DFT results

Q: What does HSE06, on the structure from r²SCAN+U, of the electrons alone, at long wavelengths give for MoGd$_{2}$O$_{6}$ [I4$_{1}$/acd, tetragonal]?
A: The index of refraction (n) is 2.032 and the optical anisotropy Δn is 0.002.